DFT results

| Crystal | System | Functional | Remark | net Ir gain per ALD cycle at a substrate temperature of 200 °C [atoms/nm²] | net Ir gain per ALD cycle at a substrate temperature of 300 °C [atoms/nm²] |
|---|---|---|---|---|---|
| thermal ALD of Ir on Ir(111) from Ir(C2H4)2(acac), then H2 | doses: 10 Pa for 2 s then 100 Pa for 10 s, with 5 s purges, acac: acetylacetonate | a mean-field microkinetic model on rev-vdW-DF2 (worse than guessing on published processes) | this model missed its lab check; the model has no sink for the precursor's carbon, so any that stays limits growth; self-limited growth, with solid C favoured | 1.4 | 1.4 |